Relaxed structures from a DFT study of Ni on Ga's site at the As core of the Frank partial of vacancy type in GaAs (F-43m)

They can include metastable forms and reference structures, such as a clean host or a free molecule. Learned potentials proposed many of the starting structures, and made any amorphous part.

The defect in the dipole's cell (As308Ga307Ni, charge +1, net moment 0.5 μB), relaxed in r2SCAN:
616
Lattice="21.3215 -21.2769 -1.8854 20.0624 21.2769 1.9412 0 0 16.0337" pbc="T T T"
Ga 10.354 -3.521 -0.063
Ga 26.286 -11.041 0.03
As 26.291 -8.583 0.035
Ga 28.539 -7.618 0.01
As 33.071 -7.455 0.036
Ga 7.896 -6.595 0.031
As 28.512 -5.209 0.025
As 14.844 -4.948 0.036
Ga 24.01 -4.544 0.043
As 7.975 -4.114 0.011
Ga 30.558 -3.885 0.037
Ga 3.362 -2.953 0.023
As 24.106 -2.11 0.043
Ga 29.545 -1.698 0.038
Ga 26.369 -1.222 0.024
As 3.505 -0.468 0.035
As 37.712 -0.355 0.047
As 19.106 -18.343 0.089
Ga 21.492 -17.58 0.092
As 21.581 -15.117 0.071
Ga 23.937 -14.338 0.06
Ga 16.946 -14.1 0.074
As 23.968 -11.875 0.05
As 17 -11.634 0.066
Ga 19.347 -10.95 0.062
Ga 12.432 -10.394 0.071
As 19.379 -8.5 0.06
As 12.448 -7.938 0.078
Ga 21.702 -7.756 0.052
Ga 14.817 -7.379 0.053
Ga 35.277 -6.263 0.054
As 21.71 -5.31 0.054
Ga 17.192 -4.33 0.064
As 35.283 -3.736 0.051
Ga 37.643 -2.852 0.054
As 17.246 -1.913 0.095
Ga 19.561 -1.177 0.068
Ni 12.65 -0.855 0.102
Ga 14.936 2.004 0.203
As 12.623 1.269 0.879
Ga 9.451 7.581 1.795
As 7.348 6.191 1.943
As 14.093 7.644 1.933
As 9.527 10.036 1.879
Ga 11.685 11.332 1.918
Ga 27.453 -14.286 2.042
As 27.471 -11.786 2.044
Ga 29.685 -10.627 2.024
As 29.761 -8.163 2.036
Ga 25.15 -7.769 2.041
As 8.975 -7.539 2.043
Ga 11.325 -6.927 2.047
Ga 31.894 -6.79 2.046
As 25.151 -5.317 2.044
As 11.349 -4.435 2.043
Ga 27.41 -4.39 2.028
As 31.89 -4.274 2.043
Ga 13.748 -4.019 2.015
As 4.524 -3.823 2.022
Ga 6.917 -3.143 2.013
Ga 34.06 -2.935 2.048
As 27.731 -1.958 2.032
As 13.731 -1.592 2.012
As 7.201 -0.633 1.995
As 34.068 -0.306 2.04
Ga 4.828 0.322 2.009
Ga 38.954 0.454 2.049
Ga 31.878 0.994 2.03
As 22.99 1.181 2.049
Ga 25.298 1.956 2.033
As 4.965 2.824 2.01
As 32.157 3.478 2.021
Ga 7.366 3.616 2.021
Ga 34.542 4.032 2.022
As 25.302 4.365 2.025
Ga 27.648 4.933 2.02
Ga 20.831 5.312 2.031
As 34.651 6.52 2.01
As 27.725 7.367 2.004
As 20.849 7.749 1.998
Ga 30.105 7.871 2.005
Ga 23.165 8.493 1.997
Ga 16.337 8.578 1.97
As 30.125 10.33 1.994
As 23.198 10.938 1.982
As 16.309 11.02 1.954
Ga 25.54 11.628 1.985
Ga 18.614 11.864 1.966
As 25.588 14.081 1.972
As 18.641 14.32 1.955
Ga 20.981 15.106 1.963
As 21.051 17.566 1.955
As 22.679 -18.407 2.101
Ga 17.938 -17.491 2.092
As 25.115 -15.146 2.069
As 18.061 -15.012 2.078
Ga 20.423 -14.279 2.076
As 20.479 -11.815 2.066
As 13.547 -11.33 2.064
Ga 22.814 -11.046 2.056
Ga 15.9 -10.711 2.069
As 22.841 -8.588 2.053
As 15.923 -8.259 2.066
Ga 18.273 -7.622 2.064
As 18.297 -5.186 2.068
Ga 20.611 -4.454 2.06
As 20.691 -2.018 2.065
Ga 22.998 -1.247 2.05
Ga 16.125 -1.075 2.106
As 16.276 1.313 2.102
Ga 18.539 2.102 2.066
As 18.543 4.526 2.059
Ga 13.985 5.253 2.159
As 11.557 4.766 2.561
As 12.744 1.557 3.385
As 10.838 6.903 3.666
Ga 12.9 8.279 3.914
As 12.894 10.712 3.929
As 15.152 14.248 3.945
As 17.507 17.598 3.947
As 19.973 20.877 3.944
Ga 26.273 -11.04 4.049
Ga 12.441 -10.377 4.05
As 26.282 -8.58 4.049
As 12.452 -7.919 4.029
Ga 28.514 -7.585 4.031
As 33.078 -7.472 4.047
Ga 7.868 -6.618 4.048
As 28.498 -5.185 4.041
As 7.915 -4.144 4.046
Ga 30.556 -3.883 4.045
Ga 3.364 -2.954 4.018
Ga 29.543 -1.696 4.021
Ga 26.372 -1.226 4.046
As 3.511 -0.471 3.989
Ga 1.168 0.397 3.99
As 30.536 0.5 4.039
Ga 35.362 0.515 4.036
As 26.401 1.154 4.046
Ga 15.062 2.123 4.029
As 8.537 2.62 4.049
As 35.617 3.048 4.031
Ga 3.747 3.653 3.997
As 28.737 4.123 4.043
As 21.916 4.458 4.043
Ga 31.126 4.483 4.037
Ga 24.224 5.201 4.044
As 31.21 6.943 4.014
Ga 33.576 7.485 4.016
As 24.275 7.632 4.002
As 17.442 7.784 3.996
Ga 26.616 8.29 3.986
Ga 19.739 8.592 4.004
As 26.65 10.726 3.983
As 19.754 11.039 3.978
Ga 29.025 11.273 3.992
Ga 15.135 11.77 3.956
Ga 22.081 11.806 3.983
As 22.13 14.261 3.969
Ga 24.484 14.982 3.976
Ga 17.471 15.129 3.956
Ga 19.877 18.4 3.953
As 19.107 -18.345 4.1
Ga 21.494 -17.584 4.106
As 21.579 -15.121 4.084
Ga 23.934 -14.342 4.076
Ga 16.944 -14.106 4.079
As 23.96 -11.877 4.064
As 17.001 -11.639 4.069
Ga 19.348 -10.951 4.069
As 19.382 -8.501 4.066
Ga 21.705 -7.757 4.059
Ga 14.813 -7.336 4.061
Ga 35.279 -6.266 4.06
As 21.714 -5.311 4.061
As 14.836 -4.888 4.055
Ga 24.015 -4.545 4.05
Ga 17.197 -4.323 4.075
As 35.283 -3.738 4.05
Ga 37.642 -2.851 4.061
As 24.108 -2.111 4.056
As 17.266 -1.907 4.091
Ga 19.575 -1.163 4.066
Ga 12.723 -0.743 4.126
As 37.711 -0.355 4.051
Ga 8.25 0.115 4.135
As 19.564 1.266 4.1
Ga 21.864 2.024 4.054
As 15.179 4.513 4.112
Ga 17.44 5.353 4.062
Ga 10.285 -3.616 4.153
Ga 10.993 3.123 4.265
As 10.365 -1.198 4.806
Ga 28.616 1.832 4.8
Ga 9.559 7.314 5.807
As 9.601 9.867 5.84
As 7.344 6.147 5.907
As 13.992 7.523 5.95
Ga 11.687 11.304 5.933
As 27.487 -11.804 6.039
Ga 29.717 -10.673 5.963
As 29.775 -8.193 6.007
Ga 31.893 -6.79 6.044
Ga 27.408 -4.381 6.048
As 31.891 -4.271 6.049
As 4.474 -3.845 6.033
Ga 6.841 -3.162 6.05
As 27.746 -1.953 6.049
As 34.128 -0.337 6.049
Ga 4.666 0.339 6.024
Ga 31.937 0.873 6.04
Ga 25.225 1.918 6.04
As 4.949 2.822 6.002
As 32.154 3.415 6.029
Ga 7.368 3.603 6.026
Ga 34.528 4.023 6.033
As 25.343 4.348 6.031
Ga 27.674 5.069 6.025
As 34.648 6.512 6.022
As 27.712 7.468 6.01
As 20.86 7.739 6.004
Ga 30.109 7.894 6.011
Ga 16.25 8.516 5.989
Ga 23.172 8.489 6.005
As 30.135 10.35 6
As 23.194 10.93 5.989
As 16.285 10.979 5.967
Ga 25.538 11.598 5.993
Ga 18.595 11.846 5.977
As 25.571 14.051 5.984
As 18.632 14.308 5.964
Ga 20.975 15.1 5.969
As 21.051 17.562 5.957
As 22.691 -18.406 6.114
Ga 17.936 -17.491 6.1
As 25.134 -15.148 6.077
As 18.058 -15.011 6.086
Ga 20.418 -14.278 6.084
Ga 27.49 -14.311 6.053
As 20.476 -11.815 6.075
As 13.536 -11.309 6.067
Ga 22.81 -11.044 6.067
Ga 15.897 -10.719 6.067
As 22.84 -8.586 6.064
As 15.921 -8.269 6.055
Ga 25.147 -7.763 6.053
As 8.976 -7.563 6.05
Ga 18.271 -7.629 6.07
Ga 11.362 -7.08 6.062
As 25.151 -5.312 6.056
As 18.295 -5.195 6.075
As 11.414 -4.652 6.061
Ga 20.609 -4.459 6.065
Ga 13.749 -3.995 6.078
Ga 34.076 -2.952 6.056
As 20.671 -2.025 6.076
As 13.854 -1.549 6.138
Ga 22.982 -1.256 6.06
Ga 16.207 -1.031 6.101
As 6.926 -0.633 6.07
Ga 38.961 0.451 6.056
As 22.946 1.171 6.055
As 16.054 1.372 6.145
Ga 18.388 2.111 6.089
As 18.51 4.537 6.085
Ga 13.895 5.075 6.093
Ga 20.811 5.297 6.051
As 12.111 3.421 6.386
As 10.384 -1.181 7.335
Ga 28.616 1.834 7.274
As 10.714 6.837 7.861
As 12.877 10.658 7.944
Ga 26.286 -11.041 8.046
Ga 28.538 -7.618 8.025
As 28.512 -5.209 8.04
As 7.917 -4.167 8.034
Ga 10.281 -3.614 7.965
Ga 3.354 -2.955 8.039
Ga 26.367 -1.22 8.043
Ga 8.33 0.204 7.954
Ga 1.159 0.398 8.03
As 30.534 0.5 8.039
As 26.402 1.16 8.036
As 8.582 2.817 8.05
As 35.617 3.045 8.037
Ga 3.768 3.653 8.008
As 28.735 4.13 8.012
As 21.922 4.452 8.049
Ga 31.126 4.485 8.017
Ga 24.227 5.196 8.019
As 31.21 6.945 8.014
Ga 33.572 7.5 8.018
As 24.27 7.626 8.015
As 17.445 7.778 7.991
Ga 12.829 8.193 7.95
Ga 26.611 8.281 8.031
Ga 19.74 8.585 7.997
As 26.641 10.714 8.009
As 19.75 11.032 7.983
Ga 29.014 11.258 8.003
Ga 15.113 11.755 7.963
Ga 22.075 11.796 7.989
As 15.145 14.241 7.955
As 22.114 14.25 7.978
Ga 24.464 14.963 7.981
Ga 17.467 15.127 7.964
As 17.508 17.598 7.954
Ga 19.882 18.402 7.96
As 19.996 20.88 7.95
As 19.105 -18.343 8.106
Ga 21.492 -17.581 8.109
As 21.581 -15.118 8.088
Ga 23.937 -14.338 8.077
Ga 16.945 -14.1 8.087
As 23.968 -11.875 8.067
As 16.999 -11.634 8.075
Ga 19.347 -10.951 8.078
Ga 12.432 -10.4 8.085
As 26.291 -8.583 8.051
As 19.38 -8.501 8.075
As 12.447 -7.945 8.09
Ga 21.702 -7.755 8.068
As 33.073 -7.461 8.055
Ga 14.817 -7.387 8.06
Ga 7.867 -6.635 8.05
Ga 35.278 -6.265 8.072
As 21.711 -5.31 8.07
As 14.849 -4.954 8.053
Ga 24.011 -4.543 8.059
Ga 17.196 -4.329 8.079
Ga 30.558 -3.885 8.054
As 35.284 -3.738 8.068
Ga 37.643 -2.853 8.071
As 24.104 -2.108 8.064
As 17.252 -1.911 8.113
Ga 29.544 -1.698 8.052
Ga 19.565 -1.173 8.091
Ga 12.7 -0.59 8.117
As 3.494 -0.47 8.05
As 37.713 -0.356 8.064
Ga 35.363 0.513 8.061
As 19.568 1.258 8.061
Ga 21.865 2.018 8.061
As 15.104 4.52 8.14
Ga 17.382 5.348 8.093
Ga 14.947 2.116 8.248
Ga 10.734 4.319 8.184
As 12.592 1.737 8.918
Ga 9.473 7.56 9.81
As 9.535 10.02 9.897
Ga 11.688 11.324 9.938
Ga 29.686 -10.627 10.033
As 29.761 -8.163 10.05
Ga 27.409 -4.389 10.043
As 4.504 -3.834 10.041
Ga 6.892 -3.166 10.037
As 27.731 -1.958 10.048
As 7.159 -0.651 10.02
Ga 4.808 0.318 10.028
Ga 31.878 0.993 10.046
As 4.971 2.82 10.028
As 32.156 3.478 10.037
Ga 7.379 3.609 10.041
Ga 34.542 4.032 10.038
As 25.299 4.363 10.043
Ga 27.646 4.931 10.037
As 7.358 6.184 9.959
As 34.65 6.521 10.025
As 27.723 7.365 10.02
As 14.091 7.647 9.956
As 20.842 7.742 10.015
Ga 30.104 7.869 10.021
Ga 23.157 8.483 10.015
Ga 16.336 8.579 9.99
As 30.124 10.327 10.009
As 23.187 10.925 9.998
As 16.308 11.021 9.973
Ga 25.527 11.609 10.002
Ga 18.613 11.865 9.984
As 25.564 14.056 9.989
As 18.639 14.32 9.972
Ga 20.978 15.105 9.98
As 21.046 17.564 9.971
As 22.68 -18.408 10.118
Ga 17.937 -17.49 10.108
As 25.115 -15.148 10.084
As 18.06 -15.01 10.093
Ga 20.422 -14.279 10.092
Ga 27.454 -14.288 10.052
As 20.477 -11.815 10.082
As 27.472 -11.787 10.058
As 13.545 -11.334 10.08
Ga 22.813 -11.046 10.072
Ga 15.901 -10.721 10.08
As 22.84 -8.588 10.07
As 15.924 -8.272 10.074
Ga 25.149 -7.769 10.057
As 8.959 -7.564 10.062
Ga 18.272 -7.627 10.079
Ga 11.313 -6.966 10.065
Ga 31.893 -6.79 10.061
As 25.151 -5.317 10.06
As 18.299 -5.19 10.081
As 11.328 -4.486 10.06
Ga 20.612 -4.455 10.076
As 31.89 -4.274 10.059
Ga 13.737 -4.117 10.059
Ga 34.06 -2.935 10.065
As 20.682 -2.019 10.091
As 13.714 -1.722 10.085
Ga 22.991 -1.248 10.072
Ga 16.088 -1.085 10.105
As 34.069 -0.306 10.057
Ga 38.954 0.453 10.067
As 22.988 1.18 10.066
As 16.255 1.309 10.117
Ga 25.296 1.955 10.051
Ga 18.52 2.091 10.086
As 18.531 4.52 10.074
Ga 20.82 5.303 10.05
Ga 13.985 5.253 10.171
As 11.565 4.729 10.6
As 12.74 1.474 11.429
As 10.845 6.878 11.694
Ga 12.896 8.267 11.94
Ga 28.513 -7.583 12.044
Ga 3.359 -2.958 12.04
Ga 29.543 -1.696 12.037
As 3.509 -0.474 12.015
Ga 1.167 0.396 12.011
Ga 15.032 2.097 12.05
As 35.617 3.048 12.047
Ga 3.749 3.651 12.012
As 31.209 6.941 12.031
Ga 33.575 7.482 12.032
As 24.268 7.623 12.02
As 17.434 7.771 12.015
Ga 26.609 8.279 12.003
Ga 19.73 8.582 12.02
As 12.894 10.702 11.952
As 26.64 10.713 12
As 19.747 11.031 11.995
Ga 29.015 11.254 12.011
Ga 15.133 11.766 11.977
Ga 22.073 11.797 12
As 15.151 14.244 11.965
As 22.119 14.253 11.987
Ga 24.472 14.97 11.994
Ga 17.47 15.127 11.975
As 17.506 17.596 11.965
Ga 19.875 18.399 11.972
As 19.972 20.876 11.963
As 19.107 -18.343 12.116
Ga 21.494 -17.584 12.121
As 21.579 -15.12 12.1
Ga 23.933 -14.342 12.09
Ga 16.944 -14.106 12.096
As 23.959 -11.877 12.079
As 17 -11.64 12.086
Ga 19.347 -10.952 12.086
Ga 26.272 -11.04 12.062
Ga 12.437 -10.39 12.07
As 26.281 -8.58 12.064
As 19.38 -8.502 12.083
As 12.447 -7.936 12.051
Ga 21.704 -7.758 12.075
As 33.077 -7.47 12.064
Ga 14.817 -7.385 12.084
Ga 7.856 -6.636 12.065
Ga 35.279 -6.266 12.077
As 21.713 -5.313 12.078
As 28.498 -5.185 12.056
As 14.848 -4.954 12.073
Ga 24.014 -4.547 12.067
Ga 17.193 -4.334 12.085
As 7.897 -4.166 12.063
Ga 30.556 -3.882 12.06
As 35.283 -3.738 12.068
Ga 37.642 -2.851 12.079
As 24.107 -2.113 12.073
As 17.221 -1.916 12.107
Ga 19.541 -1.174 12.087
Ga 26.372 -1.228 12.064
As 37.711 -0.355 12.069
Ga 8.248 0.109 12.131
As 30.537 0.5 12.056
Ga 35.362 0.516 12.053
As 26.402 1.153 12.063
As 19.557 1.256 12.114
Ga 21.857 2.015 12.072
As 8.557 2.612 12.071
As 28.736 4.122 12.06
As 21.906 4.45 12.063
As 15.16 4.49 12.132
Ga 31.125 4.481 12.053
Ga 24.215 5.193 12.063
Ga 17.422 5.337 12.079
Ga 10.268 -3.654 12.161
Ga 12.702 -0.83 12.153
Ga 11.033 3.064 12.325
As 10.334 -1.235 12.746
Ga 28.617 1.831 12.817
Ga 9.546 7.328 13.806
As 7.34 6.149 13.92
As 9.596 9.876 13.854
Ga 11.685 11.307 13.949
Ga 29.711 -10.665 13.975
As 29.772 -8.187 14.022
Ga 4.682 0.339 14.044
As 4.951 2.822 14.017
As 32.154 3.415 14.046
Ga 7.371 3.602 14.034
Ga 34.528 4.023 14.05
As 25.341 4.344 14.047
Ga 27.672 5.065 14.042
As 34.648 6.512 14.04
As 13.988 7.501 13.976
As 27.709 7.463 14.028
As 20.85 7.726 14.021
Ga 30.107 7.887 14.029
Ga 16.244 8.502 14.01
Ga 23.163 8.479 14.022
As 30.13 10.341 14.019
As 23.185 10.92 14.006
As 16.282 10.968 13.987
Ga 25.529 11.586 14.01
Ga 18.591 11.838 13.996
As 25.559 14.038 14.001
As 18.629 14.302 13.983
Ga 20.972 15.096 13.989
As 21.047 17.558 13.977
As 22.691 -18.405 14.13
Ga 17.936 -17.49 14.117
As 25.132 -15.147 14.092
As 18.058 -15.01 14.104
Ga 20.418 -14.278 14.101
Ga 27.486 -14.308 14.065
As 20.476 -11.814 14.092
As 27.485 -11.802 14.055
As 13.536 -11.311 14.089
Ga 22.81 -11.044 14.084
Ga 15.899 -10.727 14.091
As 22.839 -8.586 14.081
As 15.923 -8.282 14.086
Ga 25.147 -7.764 14.07
As 8.973 -7.568 14.068
Ga 18.27 -7.629 14.088
Ga 11.356 -7.085 14.083
Ga 31.891 -6.785 14.059
As 25.151 -5.313 14.073
As 18.291 -5.195 14.091
As 11.412 -4.661 14.074
Ga 20.605 -4.463 14.082
Ga 27.408 -4.382 14.065
As 31.89 -4.268 14.065
Ga 13.754 -4.032 14.065
As 4.481 -3.843 14.052
Ga 6.851 -3.153 14.066
Ga 34.075 -2.95 14.072
As 20.664 -2.029 14.088
As 27.748 -1.954 14.064
Ga 22.976 -1.259 14.074
Ga 16.123 -1.086 14.133
As 6.95 -0.628 14.088
As 34.129 -0.336 14.065
Ga 38.962 0.452 14.074
Ga 31.937 0.873 14.057
As 22.946 1.167 14.071
As 16.048 1.324 14.143
Ga 25.225 1.915 14.057
Ga 18.379 2.089 14.103
As 18.491 4.517 14.104
Ga 13.882 5.046 14.124
Ga 20.795 5.284 14.07
As 13.761 -1.609 14.222
As 12.11 3.395 14.485
As 10.528 -1.066 15.267
Ga 28.617 1.833 15.291
As 10.686 6.876 15.871
Ga 8.398 0.219 15.95
Ga 1.166 0.399 16.047
Ga 3.766 3.654 16.02
As 28.735 4.128 16.03
Ga 31.126 4.483 16.034
Ga 24.226 5.195 16.034
As 31.21 6.944 16.033
Ga 33.572 7.498 16.037
As 24.269 7.625 16.031
As 17.429 7.741 16.01
Ga 12.828 8.196 15.966
Ga 26.61 8.279 16.049
Ga 19.727 8.565 16.014
As 12.874 10.659 15.959
As 26.638 10.712 16.026
As 19.744 11.018 16.001
Ga 29.011 11.254 16.022
Ga 15.112 11.753 15.979
Ga 22.07 11.79 16.007
As 15.144 14.24 15.972
As 22.114 14.246 15.996
Ga 24.465 14.965 16
Ga 17.466 15.126 15.981
As 17.507 17.598 15.972
Ga 19.882 18.402 15.979
As 19.997 20.88 15.97
As 30.535 0.5 16.056
Ga 35.363 0.514 16.078
As 26.403 1.158 16.052
As 19.57 1.254 16.075
Ga 21.867 2.016 16.076
As 8.584 2.843 16.069
As 35.617 3.045 16.054
As 21.922 4.45 16.063
Ga 17.352 5.299 16.118
Ga 10.702 4.393 16.196
As 15.062 4.435 16.175
